Q: What does HSE give for a complex of tantalum at the zirconium position and calcium at the zirconium position in monoclinic ZrO2 in P2_1/c (charge -2, spin 1/2, about C1 symmetry, nucleus: Zr with 7 O at 2.06 to 2.27 Å, 3.43 Å from the atom with the most spin) (remark: hardly checked against measurements for such a metal; the isotropic part lacks core polarization)?
A: The axial ⁹¹Zr hyperfine coupling b (A∥ = a + 2b) is 0.50 MHz.